DFT results

gas-phase reaction GaCl2(OH) → GaCl(OH) + Cl by a collision-limit estimate on PBE0-D3(BJ) (remark: not checked against measurements) -> log10 of an upper bound on the high-pressure rate constant in s⁻¹ (200 °C) -27.6, log10 of an upper bound on the high-pressure rate constant in s⁻¹ (300 °C) -19.8, log10 of an upper bound on the high-pressure rate constant in s⁻¹ (400 °C) -14.4
gas-phase reaction Co(mmp)2 → Co(mmp) + mmp, mmp: 1-methoxy-2-methyl-2-propoxo by a collision-limit estimate on PBE0-D3(BJ) (remark: not checked against measurements; a ground state's spin is unsure) -> log10 of an upper bound on the high-pressure rate constant in s⁻¹ (200 °C) -26.9, log10 of an upper bound on the high-pressure rate constant in s⁻¹ (300 °C) -18.5, log10 of an upper bound on the high-pressure rate constant in s⁻¹ (400 °C) -12.6
gas-phase reaction NbF4(OH) → NbF4 + OH by a collision-limit estimate on PBE0-D3(BJ) (remark: not checked against measurements) -> log10 of an upper bound on the high-pressure rate constant in s⁻¹ (200 °C) -27.0, log10 of an upper bound on the high-pressure rate constant in s⁻¹ (300 °C) -19.2, log10 of an upper bound on the high-pressure rate constant in s⁻¹ (400 °C) -13.7
gas-phase reaction NiCp(allyl) → NiCp + allyl by a collision-limit estimate on CCSD(T)//PBE0-D3(BJ) (remark: not checked against measurements; a large T1 diagnostic; the program warned about an electronic state) -> log10 of an upper bound on the high-pressure rate constant in s⁻¹ (200 °C) -19.5, log10 of an upper bound on the high-pressure rate constant in s⁻¹ (300 °C) -12.6, log10 of an upper bound on the high-pressure rate constant in s⁻¹ (400 °C) -7.8
gas-phase reaction FeCpMe(CO)2 → FeCp(CO)2 + Me by a collision-limit estimate on r2SCAN-D4//PBE0-D3(BJ) (remark: not checked against measurements) -> log10 of an upper bound on the high-pressure rate constant in s⁻¹ (200 °C) -0.2, log10 of an upper bound on the high-pressure rate constant in s⁻¹ (300 °C) 3.1, log10 of an upper bound on the high-pressure rate constant in s⁻¹ (400 °C) 5.5
the gas-phase reaction GeH2(C2H4) → GeH2 + C2H4 by a collision-limit estimate on r2SCAN-D4//PBE0-D3(BJ) (remark: not checked against measurements) -> log10 of an upper bound on the high-pressure rate constant in s⁻¹ (200 °C) 5.9, log10 of an upper bound on the high-pressure rate constant in s⁻¹ (300 °C) 7.8, log10 of an upper bound on the high-pressure rate constant in s⁻¹ (400 °C) 9.2
gas-phase reaction ReF6 → ReF5 + F by a collision-limit estimate on CCSD(T)//PBE0-D3(BJ) (remark: not checked against measurements; spin-orbit coupling is treated only roughly) -> log10 of an upper bound on the high-pressure rate constant in s⁻¹ (200 °C) -23.3, log10 of an upper bound on the high-pressure rate constant in s⁻¹ (300 °C) -16.2, log10 of an upper bound on the high-pressure rate constant in s⁻¹ (400 °C) -11.2
gas-phase reaction Hf(NMe2)3(acac) → Hf(NMe2)3 + acac, acac: acetylacetonato by a collision-limit estimate on CCSD(T)//PBE0-D3(BJ) (remark: not checked against measurements) -> log10 of an upper bound on the high-pressure rate constant in s⁻¹ (200 °C) -37.8, log10 of an upper bound on the high-pressure rate constant in s⁻¹ (300 °C) -27.5, log10 of an upper bound on the high-pressure rate constant in s⁻¹ (400 °C) -20.3
gas-phase reaction VMe4 → VMe3 + Me by a collision-limit estimate on ωB97M-V//PBE0-D3(BJ) (remark: not checked against measurements) -> log10 of an upper bound on the high-pressure rate constant in s⁻¹ (200 °C) -4.9, log10 of an upper bound on the high-pressure rate constant in s⁻¹ (300 °C) -0.9, log10 of an upper bound on the high-pressure rate constant in s⁻¹ (400 °C) 1.9
the gas-phase reaction La(NEt2)3 → La(NEt2)2 + NEt2 by a collision-limit estimate on CCSD(T)//PBE0-D3(BJ) (remark: not checked against measurements) -> log10 of an upper bound on the high-pressure rate constant in s⁻¹ (200 °C) -17.1, log10 of an upper bound on the high-pressure rate constant in s⁻¹ (300 °C) -10.6, log10 of an upper bound on the high-pressure rate constant in s⁻¹ (400 °C) -6.0
gas-phase reaction TaCl4(OH) → TaCl4 + OH by a collision-limit estimate on ωB97M-V//PBE0-D3(BJ) (remark: not checked against measurements) -> log10 of an upper bound on the high-pressure rate constant in s⁻¹ (200 °C) -27.4, log10 of an upper bound on the high-pressure rate constant in s⁻¹ (300 °C) -19.6, log10 of an upper bound on the high-pressure rate constant in s⁻¹ (400 °C) -14.0
the gas-phase reaction InMe2(NSi2H6) → InMe2 + NSi2H6, NSi2H6: disilylamido by a collision-limit estimate on CCSD(T)//PBE0-D3(BJ) (remark: not checked against measurements) -> log10 of an upper bound on the high-pressure rate constant in s⁻¹ (200 °C) -20.9, log10 of an upper bound on the high-pressure rate constant in s⁻¹ (300 °C) -13.8, log10 of an upper bound on the high-pressure rate constant in s⁻¹ (400 °C) -8.8
gas-phase reaction TiCl3(Me-amd) → TiCl2(Me-amd) + Cl, Me-amd: N,N'-dimethylacetamidinato by a collision-limit estimate on ωB97M-V//PBE0-D3(BJ) (remark: not checked against measurements) -> log10 of an upper bound on the high-pressure rate constant in s⁻¹ (200 °C) -17.1, log10 of an upper bound on the high-pressure rate constant in s⁻¹ (300 °C) -11.3, log10 of an upper bound on the high-pressure rate constant in s⁻¹ (400 °C) -7.1
the gas-phase reaction Ti(MeCp)(NH2)3 → Ti(MeCp)(NH2)2 + NH2 by a collision-limit estimate on ωB97M(2)//PBE0-D3(BJ) (remark: not checked against measurements) -> log10 of an upper bound on the high-pressure rate constant in s⁻¹ (200 °C) -17.1, log10 of an upper bound on the high-pressure rate constant in s⁻¹ (300 °C) -10.9, log10 of an upper bound on the high-pressure rate constant in s⁻¹ (400 °C) -6.6
the gas-phase reaction [AlH2(NMe2)]2 → 2 AlH2(NMe2) by a collision-limit estimate on r2SCAN-D4//PBE0-D3(BJ) (remark: not checked against measurements) -> log10 of an upper bound on the high-pressure rate constant in s⁻¹ (200 °C) -5.6, log10 of an upper bound on the high-pressure rate constant in s⁻¹ (300 °C) -1.2, log10 of an upper bound on the high-pressure rate constant in s⁻¹ (400 °C) 1.8
gas-phase reaction BiCl2(OtBu) → BiCl2 + OtBu by a collision-limit estimate on CCSD(T)//PBE0-D3(BJ) (remark: not checked against measurements) -> log10 of an upper bound on the high-pressure rate constant in s⁻¹ (200 °C) -9.7, log10 of an upper bound on the high-pressure rate constant in s⁻¹ (300 °C) -4.6, log10 of an upper bound on the high-pressure rate constant in s⁻¹ (400 °C) -1.0
gas-phase reaction NiMe2(cod) → NiMe2 + cod, cod: 1,5-cyclooctadiene by a collision-limit estimate on ωB97M(2)//PBE0-D3(BJ) (remark: not checked against measurements; far from the other functionals; a ground state's spin is unsure) -> log10 of an upper bound on the high-pressure rate constant in s⁻¹ (200 °C) -12.7, log10 of an upper bound on the high-pressure rate constant in s⁻¹ (300 °C) -6.9, log10 of an upper bound on the high-pressure rate constant in s⁻¹ (400 °C) -2.9
gas-phase reaction Si(SiH3)(OMe)3 → Si(OMe)3 + SiH3 by a collision-limit estimate on r2SCAN-D4//PBE0-D3(BJ) (remark: not checked against measurements) -> log10 of an upper bound on the high-pressure rate constant in s⁻¹ (200 °C) -15.7, log10 of an upper bound on the high-pressure rate constant in s⁻¹ (300 °C) -9.8, log10 of an upper bound on the high-pressure rate constant in s⁻¹ (400 °C) -5.7
gas-phase reaction NiCl2(NMe3) → NiCl2 + NMe3 by a collision-limit estimate on ωB97M(2)//PBE0-D3(BJ) (remark: not checked against measurements) -> log10 of an upper bound on the high-pressure rate constant in s⁻¹ (200 °C) 1.6, log10 of an upper bound on the high-pressure rate constant in s⁻¹ (300 °C) 4.3, log10 of an upper bound on the high-pressure rate constant in s⁻¹ (400 °C) 6.2
gas-phase reaction Mo(NEtMe)5 → Mo(NEtMe)4 + NEtMe by a collision-limit estimate on ωB97M(2)//PBE0-D3(BJ) (remark: not checked against measurements) -> log10 of an upper bound on the high-pressure rate constant in s⁻¹ (200 °C) 6.3, log10 of an upper bound on the high-pressure rate constant in s⁻¹ (300 °C) 8.6, log10 of an upper bound on the high-pressure rate constant in s⁻¹ (400 °C) 10.3
the gas-phase reaction GaMe2(OMe) → GaMe2 + OMe by a collision-limit estimate on PBE0-D3(BJ) (remark: not checked against measurements) -> log10 of an upper bound on the high-pressure rate constant in s⁻¹ (200 °C) -22.9, log10 of an upper bound on the high-pressure rate constant in s⁻¹ (300 °C) -15.7, log10 of an upper bound on the high-pressure rate constant in s⁻¹ (400 °C) -10.6
the gas-phase reaction Si(OEt)4 → Si(OEt)3 + OEt by a collision-limit estimate on ωB97M(2)//PBE0-D3(BJ) (remark: not checked against measurements) -> log10 of an upper bound on the high-pressure rate constant in s⁻¹ (200 °C) -35.6, log10 of an upper bound on the high-pressure rate constant in s⁻¹ (300 °C) -25.6, log10 of an upper bound on the high-pressure rate constant in s⁻¹ (400 °C) -18.5
the gas-phase reaction PF4 → PF3 + F by a collision-limit estimate on CCSD(T)//PBE0-D3(BJ) (remark: not checked against measurements) -> log10 of an upper bound on the high-pressure rate constant in s⁻¹ (200 °C) -8.2, log10 of an upper bound on the high-pressure rate constant in s⁻¹ (300 °C) -3.8, log10 of an upper bound on the high-pressure rate constant in s⁻¹ (400 °C) -0.8
the gas-phase reaction [LiCl]2 → 2 LiCl by a collision-limit estimate on r2SCAN-D4//PBE0-D3(BJ) (remark: not checked against measurements) -> log10 of an upper bound on the high-pressure rate constant in s⁻¹ (200 °C) -6.5, log10 of an upper bound on the high-pressure rate constant in s⁻¹ (300 °C) -2.5, log10 of an upper bound on the high-pressure rate constant in s⁻¹ (400 °C) 0.3
gas-phase reaction [BeF2]2 → 2 BeF2 by a collision-limit estimate on CCSD(T)//PBE0-D3(BJ) (remark: not checked against measurements) -> log10 of an upper bound on the high-pressure rate constant in s⁻¹ (200 °C) 0.5, log10 of an upper bound on the high-pressure rate constant in s⁻¹ (300 °C) 3.3, log10 of an upper bound on the high-pressure rate constant in s⁻¹ (400 °C) 5.3
the gas-phase reaction CoF → Co + F by a collision-limit estimate on PBE0-D3(BJ) (remark: not checked against measurements) -> log10 of an upper bound on the high-pressure rate constant in s⁻¹ (200 °C) -30.2, log10 of an upper bound on the high-pressure rate constant in s⁻¹ (300 °C) -22.3, log10 of an upper bound on the high-pressure rate constant in s⁻¹ (400 °C) -16.6
gas-phase reaction In(dmae) → In + dmae, dmae: 2-dimethylaminoethoxo by a collision-limit estimate on PBE0-D3(BJ) (remark: not checked against measurements; spin-orbit coupling is treated only roughly) -> log10 of an upper bound on the high-pressure rate constant in s⁻¹ (200 °C) -21.4, log10 of an upper bound on the high-pressure rate constant in s⁻¹ (300 °C) -14.7, log10 of an upper bound on the high-pressure rate constant in s⁻¹ (400 °C) -10.0
gas-phase reaction Te(SiMe3)2 → Te(SiMe3) + SiMe3 by a collision-limit estimate on CCSD(T)//PBE0-D3(BJ) (remark: not checked against measurements; spin-orbit coupling is treated only roughly) -> log10 of an upper bound on the high-pressure rate constant in s⁻¹ (200 °C) -12.7, log10 of an upper bound on the high-pressure rate constant in s⁻¹ (300 °C) -7.1, log10 of an upper bound on the high-pressure rate constant in s⁻¹ (400 °C) -3.1
gas-phase reaction Sn(NMe2)(OiPr)3 → Sn(NMe2)(OiPr)2 + OiPr by a collision-limit estimate on ωB97M(2)//PBE0-D3(BJ) (remark: not checked against measurements) -> log10 of an upper bound on the high-pressure rate constant in s⁻¹ (200 °C) -14.4, log10 of an upper bound on the high-pressure rate constant in s⁻¹ (300 °C) -8.1, log10 of an upper bound on the high-pressure rate constant in s⁻¹ (400 °C) -3.7
gas-phase reaction LuH3 → LuH2 + H by a collision-limit estimate on CCSD(T)//PBE0-D3(BJ) (remark: not checked against measurements) -> log10 of an upper bound on the high-pressure rate constant in s⁻¹ (200 °C) -17.4, log10 of an upper bound on the high-pressure rate constant in s⁻¹ (300 °C) -11.6, log10 of an upper bound on the high-pressure rate constant in s⁻¹ (400 °C) -7.5
gas-phase reaction SiCl3(OSiH3) → SiCl3 + OSiH3 by a collision-limit estimate on r2SCAN-D4//PBE0-D3(BJ) (remark: not checked against measurements) -> log10 of an upper bound on the high-pressure rate constant in s⁻¹ (200 °C) -39.2, log10 of an upper bound on the high-pressure rate constant in s⁻¹ (300 °C) -29.1, log10 of an upper bound on the high-pressure rate constant in s⁻¹ (400 °C) -21.9
gas-phase reaction SnF4(C2H4) → SnF4 + C2H4 by a collision-limit estimate on ωB97M-V//PBE0-D3(BJ) (remark: not checked against measurements; a ligand is only loosely held; at the collision or kT/h limit) -> log10 of an upper bound on the high-pressure rate constant in s⁻¹ (300 °C) 13.1